First-principles data

Within TASK, O vacancy with added Cl near the amorphous ZrO2/amorphous Al2O3 interface (0.1 Å into the amorphous Al2O3 from interface 1) (remark: one site in one model; the same calculation in HSE06 missed its lab check) is found to have an ε(+1/0) − E_VBM, a-ZrO2 of 4.16 eV.